formula; system; theory; remark; segregation energy ΔE_seg from a bulk Ru substitutional site (negative if bound) [eV]
Cr at the (11-24)[1-100] symmetric tilt grain boundary in hcp Ru; substituting for Ru 1.8 Å from the boundary plane, one solute atom per 0.65 nm²; r2SCAN; this method missed its lab check; -0.03